According to DFT (LDA), a (11-20) film of GaAlAs2 (about 8 Å thick ({110} on the underlying cubic axes), with Sb for the outermost As) has an ionization energy of 4.77 eV.
According to PBE+D3(BJ), a sheet of orthorhombic CdO4Sn3 [Amm2] (1 layer) (remark: doubtful) has an ionization energy of 5.10 eV.
According to HSE06@PBE, the (110) surface of K2RbCl3 [I4/mmm] (12.7 Å film) has an ionization energy of 7.15 eV.
According to DFT-PBE, a (11-20)-oriented surface of rhombohedral ordered LiTa0.5Nb0.5O3 [R-3] (7.8 Å film) has an ionization energy of 6.91 eV.
At the PBE0@PBE level, a (010)-oriented surface of orthorhombic AlAs3Ga2 [Imm2] (18.1 Å film) shows an ionization energy of 5.80 eV.
According to DFT (LDA), a (11-20)-oriented surface of rhombohedral ClLi4N [R-3m] (3.6 Å film) has an ionization energy of 3.04 eV.
According to DFT-PBEsol, a (110)-oriented surface of cubic BN [F-43m] (3.8 Å film) has an ionization energy of 6.27 eV.
According to vdW-DF-cx, a sheet of monoclinic HfS3SeSn [Cm] (2 layers) (remark: doubtful) has an ionization energy of 6.31 eV.
At the MS2 level, a sheet of monoclinic PtS4Sn [C2/m] (2 layers) shows an ionization energy of 6.29 eV.
According to HSE06@PBE, a (11-20)-oriented surface of rhombohedral AsBrNaY [R3m] (4.1 Å film) has an ionization energy of 4.66 eV.
According to HSEsol, a (11-20)-oriented surface of trigonal ordered Si0.5Ge0.25Sn0.25 [P3m1] (10.3 Å film, hydrogen-capped) has an ionization energy of 4.91 eV.
According to PBE0@PBE, a (010)-oriented surface of orthorhombic O5Ta2 [Cmmm] (6.5 Å film) has an ionization energy of 7.19 eV.
According to HSE06@PBE, a sheet of trigonal SSeW [P-3m1] (2 layers) has an ionization energy of 4.68 eV.
At the DFT-r2SCAN level, a (11-20)-oriented surface of trigonal ordered In0.25Ga0.75As0.5Sb0.5 [P3m1] (4.3 Å film) shows an ionization energy of 5.48 eV.
At the SCAN level, a (001)-oriented surface of α-cristobalite O2Si (7.1 Å film) shows an ionization energy of 8.49 eV. As measured, O2Si (amorphous) has an ionisation energy of 9.4 eV.
At the PW91 level, a substitutional P impurity (P_C) in a sheet of C (1 in 32) shows an ionization energy of 4.36 eV.